DFT results

Q: What does the Boltzmann equation for a metal (r2SCAN, scaled by Ziman's formula, with PBEsol's spin-orbit correction) give for tetragonal Ta₅Re₃ in P4/mmm?
A: The Ziman resistivity ρe-ph at T = 77 K (r²SCAN plus SOC correction, if any) is 0.75 μΩ-cm.

Q: What does the Boltzmann equation for a metal (r2SCAN, scaled by Ziman's formula, with PBEsol's spin-orbit correction) give for tetragonal RhPb₂ in I4/mcm?
A: The Ziman resistivity ρe-ph at T = 77 K (r²SCAN plus SOC correction, if any) is 12.90 μΩ-cm.

Task: estimate the the Boltzmann equation for a metal (r2SCAN, scaled by Ziman's formula, with PBEsol's spin-orbit correction) result for hexagonal LuCu₄Be in P6̄m2 (spin-orbit: if heavy).
Answer: Ziman resistivity ρe-ph at T = 77 K (r²SCAN plus SOC correction, if any) 2.75 μΩ-cm

Q: What does the Boltzmann equation for a metal (r2SCAN, scaled by Ziman's formula, with PBEsol's spin-orbit correction) give for Si5Te6 in R-3m?
A: The Ziman resistivity ρe-ph at T = 77 K (r²SCAN plus SOC correction, if any) is 10.28 μΩ-cm.